DFT-r2SCAN predicts that AlCaOY₂ (space group P4/mmm) has a DOS near EF (about ±0.4 eV) of 0.423 states/eV per atom. DFT-PBEsol gives a (100)-oriented Sb₂Zn₃ surface (space group P1̄) (4.2-Å-thick slab) an E_vac − E_CBM of 3.55 eV. DFT (LDA) gives a neutral Mo-on-Te antisite (site 1 of 3) in MoSTe (space group P3m1) (36-atom cell, from the pure elements) (remark: doubtful: it includes the strain energy of another functional's geometry) a formation energy of 3.98 eV. MACE-MPA-0 (machine-learned potential) gives the (11-20) surface of Ga5N2As2Sb (space group R3m) (5.6 Å film) a surface energy γ of 0.27 J m-2. DFT-HSE06 gives a neutral Va(Ge) center in GeRh₂SiSr (space group I4mm) (25-site supercell) a DOS near EF (about ±0.4 eV) of 0.302 states/eV per atom. DFT-HSE06 gives AgCuMn₂Se₈Sn₂Zn₂ (space group C2) a volume per atom of 26.3 Å³/atom. DFT-r2SCAN gives AuSn2 (space group C2/c) a DOS near EF (about ±0.4 eV) of 0.406 states/eV per atom. DFT-PBEsol predicts that a S(C) center in AlC₂Zr₃ MAX phase (1 out of 12) has a DOS near EF (about ±0.4 eV) of 0.318 states/eV per atom. DFT-PBEsol predicts that an Al(Sn) center (6-fold site) in RuSn₃Sr (space group I4mm) (1 out of 15) has an energy of substitution of 0.20 eV. DFT-r2SCAN gives a (100)-oriented Mg₂MnSe₃ surface (space group Imm2) (4.2-Å-thick slab) (remark: not the ground state) a largest local spin magnetic moment μ_spin of 4.406 μB. DFT-HSE06 predicts that the (100) surface of Ta2NbW5 (space group I4/mmm) (11.3 Å film) (remark: doubtful: it includes the strain energy of another functional's geometry) has a surface energy γ of 3.36 J m-2. HSE12s gives a thin film exposing the (101̄0) face of Pt₂Sc₃ (with a thickness of about 12 Å) a theoretical band gap of 0.00 eV.